DFT results

With AFQMC, we obtain for monoclinic NaHO a cohesive energy of 3.549 eV/atom. As measured, NaHO (Cmcm) has a cohesive energy of 3.4539 eV per atom (enthalpy of atomisation at 298 K). Calculations on tetragonal CS2 in P4_2/mnm, tetragonal with AFQMC yield a cohesive energy of 4.168 eV/atom. Calculations on rhombohedral Li2SiSeO6 in R3, rhombohedral with AFQMC yield a cohesive energy of 4.633 eV/atom. Calculations on triclinic AsSBr in P-1, triclinic with AFQMC yield a cohesive energy of 2.727 eV/atom. Calculations on rhombohedral COSe in R3m, rhombohedral with AFQMC yield a cohesive energy of 4.622 eV/atom. With AFQMC, we obtain for niningerite (MgS) a cohesive energy of 4.021 eV/atom. As measured, MgS (Fm-3m) has a cohesive energy of 739 kJ/mol, or 3.83 eV per atom (heats of formation). Calculations on tetragonal InAsS4 in I-4, tetragonal with AFQMC yield a cohesive energy of 3.277 eV/atom. With AFQMC, we obtain for monoclinic As2SeSBr2 in Pm, monoclinic a cohesive energy of 2.674 eV/atom. With AFQMC, we obtain for orthorhombic CBrN in Imm2, orthorhombic a cohesive energy of 4.099 eV/atom. Calculations on Ca2OF2 in P-3m1 with AFQMC yield a cohesive energy of 5.361 eV/atom. Calculations on rhombohedral AlZnAsSe in R3m, rhombohedral with AFQMC yield a cohesive energy of 3.378 eV/atom. Calculations on tetragonal In2CS in P-4m2, tetragonal with AFQMC yield a cohesive energy of 3.873 eV/atom.